HSE06 hybrid DFT predicts that NaAgAl2S4 (space group I-4) has a theoretical Eg of 3.57 eV.
HSE06 hybrid DFT predicts that BaCuIn (space group P6̄m2) has a theoretical Eg of 0.00 eV.